Simulation summary

Calculations on a surface Al atom (bonded to 6 Ni and 4 Al, and to Cl of the adsorbate; 0.1 Å above the adsorbate-free surface's top heavy atom) beside intact adsorbed MoOCl4 on NiAl(110) (clean surface) (adsorbate coverage of 1.08 per nm²) with RPBE ΔSCF on r²SCAN+rVV10 geometries (remark: its lab check passed, but had no case like this; may be in another magnetic state; its calibration, in a metal, may not carry over; at best metastable, as a reacted form is lower) yield a core-level Al 2p3/2 binding energy (from the Fermi level, calibrated to one measured line) of 72.85 eV.
With r²SCAN ΔSCF on r²SCAN+rVV10 geometries, we obtain for an Al atom (in AlCl2; bonded to 2 Cl, and to 2 N of the surface) of the adsorbed product of the step N-H* + AlCl3 → N-AlCl2* + HCl on AlN(10-10) fully covered with Al-NH2 and N-H groups (one NH2 per top Al, one H per top N) (adsorbate coverage of 1.08 per nm²) (remark: its lab check passed, but had no case like this; its calibration, in a metal, may not carry over; the product may have lower forms) a core-level Al 2p3/2 binding energy (from the vacuum level of the adsorbate-free surface, calibrated to one measured line) of 78.87 eV.
Calculations on a surface Al atom (bonded to 3 O, and to O of the adsorbate; 0.2 Å above the adsorbate-free surface's top heavy atom) beside intact adsorbed acetylacetone (enol) on clean α-Al2O3(0001) (adsorbate coverage of 0.73 per nm²) with r²SCAN ΔSCF on r²SCAN+rVV10 geometries (remark: its calibration, in a metal, may not carry over; at best metastable, as a reacted form is lower) yield a core-level Al 2p3/2 binding energy (from the vacuum level of the adsorbate-free surface, calibrated to one measured line) of 79.11 eV.
With RPBE ΔSCF on r²SCAN+rVV10 geometries, we obtain for a surface Al atom (bonded to Al, and to 2 O, Cl and Mo of the adsorbate; 2.0 Å above the adsorbate-free surface's top heavy atom) beside the adsorbed product of the step MoO2Cl* → MoO2* + Cl* (earlier: MoO2Cl2 dissociates at its bond to Cl) on bare Al(111) (coverage 0.91 per nm²) (remark: its lab check passed, but had no case like this; the product may have lower forms) a core-level Al 2p3/2 binding energy (from the Fermi level, calibrated to one measured line) of 73.71 eV and a core-level Al 2p3/2 binding-energy shift (relative to the substrate's own line) of 1.07 eV.